Ba2IrGe (#160) by r2SCAN+rVV10 -> V/N 36 Å3/atom
RuAs4 (#12) by r²SCAN -> density ρ 6.81 g/cc, E_compound − E_competing phases 25 meV per atom, cohesion energy 3.80 eV/atom
Zr2ZnAl3 (#194) by r2SCAN+rVV10, for the best-conducting or the mean polarisation (remark: above a zero of ε1 at 0.78 eV that is too damped to count) -> energy of the first plasmon for the polarisation of highest conductivity or averaged over polarisations 16.25 eV
Sr2La2O5 (Cmce) by Boltzmann equation in r2SCAN -> off-diagonal share of the lattice thermal conductivity at 300 K from r2SCAN Boltzmann transport 25.07 %, κ_L anisotropy (max/min) at 300 K from the r²SCAN phonon BTE 1.22, 300 K lattice thermal conductivity (LTC) in the lowest-κ direction from r2SCAN Boltzmann transport calculations 1.88 W m⁻¹ K⁻¹, average phonon broadening relative to mode frequency at 300 K from the BTE with the r2SCAN functional 4.71 %, mean phonon thermal conductivity at 300 K calculated with the r2SCAN functional 2.15 W m⁻¹ K⁻¹
AuGeTe (#198) by r²SCAN -> ΔH_f 0.0 eV/atom
HfMn3Pd12 (#123) by r²SCAN -> density ρ 11.13 g/cc, E_compound − E_competing phases 5 meV per atom, cohesion energy 4.57 eV/atom, density of states at the Fermi energy 0.63 per eV per atom
TmTaB4 (#191), (0001) surface plane by r²SCAN -> E_vac − E_F 3.5 eV
Zr5BN4 (I4/m) by r²SCAN -> ΔH_f -1.7 eV/atom
La3AlO (#221) by r2SCAN+rVV10 -> bulk modulus 73 GPa
sodalite-type C4A3 by TASK -> excess of the minimum direct energy gap over E_g (DFT, TASK functional) 0.02 eV
SnN2 (#205) by HSE -> theoretical direct gap E_g^dir 2.61 eV
Na3WN3 (#9) by r²SCAN -> theoretical direct gap E_g^dir 2.18 eV
indium pyrosilicate (#14) by Boltzmann equation in r2SCAN -> proportion of the phonon thermal conductivity due to interband tunnelling at 300 K in r2SCAN 4.26 %, κ_L anisotropy (max/min) at 300 K from the r²SCAN phonon BTE 1.33, 300 K lattice thermal conductivity (LTC) in the lowest-κ direction from r2SCAN Boltzmann transport calculations 6.08 W m⁻¹ K⁻¹, average frequency-normalised phonon broadening at 300 K at the r2SCAN level 1.6 %, r2SCAN BTE lattice thermal conductivity at 300 K, averaged over x, y and z 6.82 W m⁻¹ K⁻¹
CsSrP (P4/nmm) by HSE -> HSE06 hole DOS mass 2.18 mₑ, N_v*K* for holes (HSE06) 2.8, HSE06 hole effective mass along the lightest direction 0.57 mₑ, largest eigenvalue of the HSE06 hole effective mass tensor 2.02 mₑ, smallest HSE06-calculated vertical energy distance from the hole band to the next band near the VB edge 0.00 eV, assured hole Fermi surface complexity factor (HSE06) 2.8
Y4N3 (#166) by anisotropic Eliashberg theory in r2SCAN -> anisotropic Eliashberg T_c (r2SCAN, with any spin-orbit correction) 0.0 K
chalcopyrite BeSiAs2 (I-42d), temperature: 300, grain: 50, mass of: Be, mass: 65.0 by Boltzmann equation in r2SCAN, with Be's mass set to 65 -> share of κ_lat due to interband phonon tunnelling at 300 K (r2SCAN, Boltzmann equation, mass substitution on one element) 0.49 %, 4-phonon to total scattering rate ratio τ_4ph⁻¹/τ_tot⁻¹ for heat-carrying modes with one element's mass rescaled (phonon BTE, r2SCAN, 300 K) 6.6 %, phonon MFP at 50% κ_L accumulation at 300 K from the r2SCAN BTE with the atomic mass of one element modified 223.8 nm, r2SCAN phonon thermal conductivity in the a direction at 300 K from Boltzmann transport theory with one element's mass artificially altered 45.53 W m⁻¹ K⁻¹, b-direction κ_ph at 300 K from the Peierls–Boltzmann equation at the r²SCAN level, with one element assigned a different atomic mass 45.53 W m⁻¹ K⁻¹, phonon thermal conductivity in the c direction at 300 K from the BTE with r2SCAN force constants and one element assigned a different mass 43.35 W m⁻¹ K⁻¹
CuAlSnS4 (#74) by r2SCAN+rVV10 -> net magnetization 0.0 μB per atom
barium calcium tungsten oxide (#87), (112) surface plane by r²SCAN -> surface formation energy 1.1 J/m²
BEL (#15) by HSEsol -> theoretical bandgap 5.7 eV
PuRuB4 (#65) by r²SCAN -> net magnetization 0.0 μB per atom
Co5Os3 (#65) by r²SCAN -> maximum atomic magnetic moment μ_max 1.97 μ_B, magnetization 0.98 T, unsigned degree of spin polarisation at E_F 27 %, energy advantage of parallel spin alignment over the best alternative arrangement 25 meV per magnetic atom
YRhSi (#62) by Meep, on r2SCAN -> polarization extinction ratio (PER) of the wire grid at 248 nm 28.7 dB, transmission of the wire grid at 248 nm 44 %
Sr2PdHg (#225) by r2SCAN+rVV10 -> density ρ 7.24 g/cc, E_compound − E_competing phases 78 meV per atom, cohesion energy 2.76 eV/atom, density of states at the Fermi energy 0.70 per eV per atom
Ti2ZnN (#194) by Meep, on r2SCAN -> polarization extinction ratio (PER) of the wire grid at 365 nm 23.1 dB, transmission of the wire grid at 365 nm 65 %